Calculated properties

Crystal & Symmetry & Method & Remark & Result \\
\hline
SrCaAuBi & F-43m, cubic & r2SCAN & without LO-TO splitting & ω$_{max}$(Γ) 146 1/cm \\
Ba2TlNbO6 & I4/m & HSE06 & - & mean atomic volume 14.8 Å³/atom \\
MgCdSSe & P63mc & LDA & - & harmonic average of the effective mass of holes over crystal directions 0.308 m_0 \\
ZrTiIr & Imma, orthorhombic & PET-OMAD-S (machine-learned potential) & - & bulk modulus 158 GPa \\